GaB6 (R-3m) by DFT-r2SCAN => shear modulus of elasticity 83 GPa, elastic modulus (E) 211 GPa
Sr₁₆HgZr₇O₃₂ (P-1, #2) by r2SCAN0 => atomic volume 15.2 Å3/atom
Cr₈PaSn₇GeAs₇O₄₈ (Cmm2, #35) by r2SCAN+U => atomic volume 10.5 Å3/atom
KNaB₂Te₂O₁₀ (Pna2₁, #33), (010) surface by DFT-r2SCAN => surface energy 0.95 J/m^2